Computed values

tetragonal Ag$_{4}$In$_{3}$ (I4mm, no. 107) by PBEsol (remark: doubtful) -> density of states within about 0.2 eV of the Fermi level 0.347 states/eV per atom
monoclinic NbOBrI$_{2}$ (C2/m, no. 12), at 4 GPa by vdW-DF-cx -> volume 25.0 Å³ per atom
hexagonal LaGa$_{2}$ (P6/mmm, no. 191), uniaxial [1$\bar{1}$00] strain of -2% by r2SCAN -> lattice constant a 4.234 Å, lattice constant c 4.516 Å, density 6.515 g/cm³, mean distance to the nearest neighbour 2.733 Å, shortest distance from Ga to its first shell of neighbours 2.443 Å, longest distance from Ga to its first shell of neighbours 2.468 Å [experiment: unstrained LaGa2 (AlB2 type, P6/mmm): a = 4.32, c = 4.4 Å]
tetragonal Sr$_{3}$Ge$_{2}$O$_{7}$ (I4/mmm, no. 139), uniaxial [110] strain of +3% by PBEsol -> hole mass (harmonic mean over directions) 1.383 m_e, energy relative to the unstrained cell 7.670 meV/atom, uniaxial stress, positive in tension 6.835 GPa
Al7PAs2Sb4 (R3m), at 2 GPa by HSE06 -> computed smallest direct gap 1.121 eV, hole mass (harmonic mean over directions) 0.288 m_e
LaY3Ag2 (P4/mmm), +3.6% uniaxial strain along [110], other dimensions held by r2SCAN+SOC -> density of states within about 0.2 eV of the Fermi level 1.073 states/eV per atom, energy relative to the unstrained cell 8.772 meV/atom, uniaxial stress, positive in tension 2.670 GPa
PtTiMoS6 (P3m1), on the lattice of PtSnMoS6 by HSE06 -> computed band gap 0.00 eV
rhombohedral HgAl$_{4}$Sb$_{4}$Te (R3m, no. 160) by PET-OMAD-S (machine-learned potential) -> shear modulus (Hill average) 24.47 GPa, Young's modulus (Hill average) 63.03 GPa, elastic constant C11 86.52 GPa, elastic constant C12 32.08 GPa, elastic constant C13 28.50 GPa, elastic constant C33 95.22 GPa